Computed values

- adsorbate-free Cu (100) facet, surface Cu atom (bonded to 8 Cu, and to O of the adsorbate; 0.1 Å above the adsorbate-free surface's top heavy atom; one of 2 alike) beside intact adsorbed acetylacetone (enol), adsorbate coverage of 0.99 per nm²: r2SCAN on r2SCAN+rVV10 geometries Bader effective charge of copper in the ground state 0.18 e, final-state Bader charge of Cu, including the core-hole charge 0.67 e, max–min spread in initial-state Cu 2p3/2 chemical shifts among like atoms 0.05 eV